When the Cr(001)/P4mm-BaTiO3(001)/Cr(001) junction in short circuit (16 cation planes thick, ending in TiO2 below and BaO above, bcc Cr strained to fit the film, single domain, polarized away from the top interface, planes counted from the interface that the polarization points away from) is calculated with r²SCAN+rVV10 (remark: not checked against measurements; an interface reacted), the PDOS of cation plane 7 at the Fermi level is 0.0032 per eV per cation, the PDOS of cation plane 8 at the Fermi level is 0.19 per eV per cation, the PDOS of cation plane 9 at the Fermi level is 0.0023 per eV per cation, the PDOS of cation plane 10 at the Fermi level is 0.17 per eV per cation, the PDOS of cation plane 11 at the Fermi level is 0.0022 per eV per cation and the PDOS of cation plane 12 at the Fermi level is 0.19 per eV per cation.
When a Ga atom (with a share of the trapped electrons; neighbours O at 1.86, 1.87 and 1.93 Å; nearest metal Ga at 2.39 Å; 2.81 Å from the defect) at interstitial H (charge -1; as a hydroxyl; nearest metals Ga at 2.5 Å, Ga at 2.5 Å, Ga at 2.8 Å, Ga at 3.0 Å and Ga at 3.0 Å) in glassy Ga2O3 is calculated with r²SCAN (remark: a learned potential made the glass; metals trap two of the electrons, and in HSE06 such forms are almost never as stable as charge +1; includes a lasting rearrangement of the glass), the increase in s-electron count within the atomic sphere relative to the same atom without the defect is 0.12.